Calculated properties

- hexagonal MgS (P6_3mc, No. 186), (10-10)-oriented surface, thickness t = 3.4 Å: HSE06@PBE EA 2.3 eV
- Bi4Sb2Te9, freestanding sheet: LDA EA 4.8 eV
- 2H-WTe2 (P6_3/mmc, No. 194), freestanding sheet, layer count 1: rev-vdW-DF2 EA 3.8 eV
- Fe2P-type BaCl2, (10-10)-oriented surface, thickness t = 13.9 Å: GGA-PBE EA 2.1 eV
- LiI, (001) film, about 15 Å thick: GGA-PBEsol EA 1.7 eV
- rhombohedral InAlCTe (R3m, No. 160), (11-20)-oriented surface, thickness t = 7.1 Å: PBE+D4 EA 4.1 eV
- trigonal LuF3 (P-3c1, No. 165), (0001)-oriented surface, thickness t = 3.4 Å: GGA-PBEsol EA 2.5 eV
- PbFCl-type LaOCl, (101)-oriented surface, thickness t = 14.2 Å: GGA-PBE EA 2.5 eV
- rhombohedral In2O3, (0001)-oriented surface, thickness t = 7.2 Å: HSE EA 4.7 eV [expt.: In2O3 (Ia-3): electron affinity = 4.45 eV]
- trigonal Cd2AsBr (P3m1, No. 156), (11-20)-oriented surface, thickness t = 8.3 Å: GGA-PBEsol EA 4.5 eV
- ZnSiN2 (P3m1), (11-20) surface, 9.1 Å film: GGA-PBEsol EA 4.1 eV
- Cu2InGaO4 (P-3m1), (11-20) surface, 6.4 Å film: GGA-PBE EA 4.4 eV